Computed values

With r2SCAN+rVV10, we obtain for the reaction NH3 → NH2* + H* (dissociative adsorption) on InP(110) clean surface (1.47 nm² surface cell) a H-P internuclear distance across the new bond in the optimized product structure of 1.42 Å and a N-In internuclear distance across the new bond in the optimized product structure of 2.22 Å.